With r2SCAN, we obtain for NaBiS₂ (sodium bismuth sulfide) [No. 8] a volume of 24 Å³/atom.
With r2SCAN+rVV10, we obtain for CaAt2 [P-3m1] a volume of 43 Å³/atom.
Calculations on Co₂Pt₇ [No. 162] with MACE-MPA-0 (machine-learned potential) yield a volume of 15 Å³/atom.
Calculations on Ru₃Co₂ [No. 139] (+2.4% uniaxial strain along [001]) with LDA yield a volume of 12 Å³/atom.
With PET-OMAD-S+D3(BJ) (machine-learned potential), we obtain for Ag₂I₄BrCl [No. 6] a volume of 30 Å³/atom.
With PBEsol, we obtain for ScCuHfSe₄ [No. 74] a volume of 22 Å³/atom.
With PET-OMAD-S (machine-learned potential), we obtain for Al2TaC2 [Immm] (at 1.5 GPa) a volume of 12 Å³/atom.
Calculations on Mn2AgSnSe4 [I-42m] with MACE-MPA-0 (machine-learned potential) yield a volume of 28 Å³/atom.